Computed values

crystal  symmetry  system  functional  remark  result
wurtzite AlN  P63mc  boron-calcium pair (BAl–CaAl), charge 0, Cs symmetry, local vibrational mode: the 2nd highest of 2  r2SCAN  may lie within the host's longitudinal optical band  KE(defect B)/KE(mode) 0.49; KE(N)/KE(mode) for N at 1.55 Å from defect B (higher ratio of 2 such atoms) 0.09; proportion of the vibrational mode's kinetic energy carried by an N neighbour 1.55 Å away from the B of the defect (lesser share of 2 such neighbours) 0.09; mode kinetic energy fraction on N at 1.44 Å from the defect's B 0.06; angle between the c axis and the displacement of the defect B atom 90 °
rock salt MgO  -  boron-scandium pair (BMg–ScMg), charge +2, Cs symmetry, local vibrational mode: the 3rd highest of 4, mostly of atoms other than the defect's B  r2SCAN  -  kinetic energy distribution (KED) fraction for the most strongly contributing of 3 O atoms located 1.41 Å from the defect B 0.32; KE(O)/KE(mode) for O at 1.41 Å from defect B (2nd highest ratio of 3 such atoms) 0.31; mode kinetic energy fraction on O at 1.41 Å from the defect B atom (3rd highest value among 3 such neighbors) 0.31; KE(defect B)/KE(mode) 0.04
4H-SiC  P63mc  silicon-silicon pair (SiC–SiC), 4H polytype, charge +1, Cs symmetry, local vibrational mode: the 2nd highest of 3, in a phonon gap  r2SCAN  -  KE(defect Si)/KE(mode) 0.31; fraction of the mode's kinetic energy on one Si atom 2.16 Å from the defect Si atom 0.20; fraction of the mode's kinetic energy on a nearby Si atom (largest contribution among 3 such atoms) 0.12; fraction of the mode's kinetic energy on one Si atom 2.17 Å from the defect Si atom 0.10; normalized kinetic energy distribution (KED) weight of the Si atom contributing 2nd most to the mode out of 3 nearby 0.07; fractional contribution of a nearby silicon atom to the kinetic energy of the mode (3rd highest of 3 such contributions) 0.05
wurtzite GaN  -  aluminum-beryllium pair (AlGa–BeGa), charge 0, Cs symmetry, local vibrational mode: the 5th highest of 8, in a phonon gap  r2SCAN  -  mode kinetic energy fraction on N at 1.88 Å from the defect's Al 0.42; KE(defect Be)/KE(mode) 0.17; KE(defect Al)/KE(mode) 0.12; KE(N)/KE(mode) for N at 1.72 Å from defect Be (higher ratio of 2 such atoms) 0.08; proportion of the vibrational mode's kinetic energy carried by an N neighbour 1.72 Å away from the Be of the defect (lesser share of 2 such neighbours) 0.02
zinc blende InP  F-43m  tin-hydrogen pair (Sn_{In}–H_{i}), charge 0, C3v symmetry, local vibrational mode: the 4th highest of 4, mostly of atoms other than the defect's H, in a phonon gap  r2SCAN  -  kinetic energy fraction of the mode localized on a P neighbor at 1.44 Å from the defect H 0.71; fractional contribution to the mode kinetic energy from a Sn atom in the neighbourhood of the defect 0.07
zinc blende Si0.5Ge0.5  F-43m  boron-oxygen pair (B_{Ge}–O_{i}), an ordered alloy, charge -1, Cs symmetry, local vibrational mode: the 10th highest of 11, in a phonon gap  r2SCAN  -  kinetic energy fraction of the mode localized on a Si neighbor at 2.11 Å from the defect B 0.28; greater of the fractional contributions to the mode kinetic energy from the 2 Si neighbours 2.10 Å away from the B of the defect 0.13; kinetic energy fraction of the mode localized on the smaller contributor of the 2 Si neighbors at 2.10 Å from the defect B 0.12; KE(defect B)/KE(mode) 0.12; KE(defect O)/KE(mode) 0.02
2H-MoS2  P63/mmc  C on S's site next to Re on Mo's site, 2H polytype, at the measured lattice, charge -1, Cs symmetry, local vibrational mode: the 2nd highest of 3  r2SCAN  -  KE(defect C)/KE(mode) 0.94; angle between the c axis and the displacement of the defect C atom 88 °
bixbyite In2O3  -  silicon-oxygen pair (Si_{In}–O_{i}), charge +1, C1 symmetry, local vibrational mode: the 2nd highest of 5 found about its light atoms, mainly a stretch of O-Si  r2SCAN  -  mode kinetic energy fraction on O at 1.70 Å from the defect's Si 0.67; KE(defect Si)/KE(mode) 0.24; angular deviation from ⟨111⟩ of the motion of the silicon atom in the defect 18 °
diamond-cubic Ge  Fd-3m  aluminum-fluorine pair (Al_{Ge}–F_{i}), at the measured lattice, charge 0, C1 but nearly Cs symmetry, local vibrational mode: the 3rd highest of 4, an asymmetric Ge-Al-Ge stretch  r2SCAN  the cell may be too small  KE(defect Al)/KE(mode) 0.77; greater of the fractional contributions to the mode kinetic energy from the 2 Ge neighbours 2.41 Å away from the Al of the defect 0.12; kinetic energy fraction of the mode localized on the smaller contributor of the 2 Ge neighbors at 2.41 Å from the defect Al 0.11; angular deviation from ⟨110⟩ of the motion of the aluminum atom in the defect 2 °